Calculated properties

We ran DD-PBE0 on HSE06 geometries on Nb_{i} in diamond cubic Si (space group Fd-3m) (charge +1, spin 1, about C3v symmetry, nucleus: Si with 4 Si at 2.33 to 2.36 Å, 4.82 Å from the atom with the most spin, mean of 3 alike) (remark: sensitive to the k-mesh) and found that its atomic spin population (Voronoi partitioning) is 0.028 electrons.
We ran HSE06 on Fe_{Si} in 4H-SiC (4H polytype, charge -2, spin 2, on the hexagonal site of Si, about Cs symmetry, nucleus: Fe with 4 C at 2.04 to 2.05 Å, part of the defect and with the most spin) (remark: sensitive to the k-mesh) and found that its atomic spin population (Voronoi partitioning) is 3.482 electrons, its PAW-sphere s spin population of the atom is 0.024 electrons, its PAW-sphere p spin population of the atom is 0.095 electrons and its d-projected spin magnetization within the atom's PAW sphere is 3.214 electrons.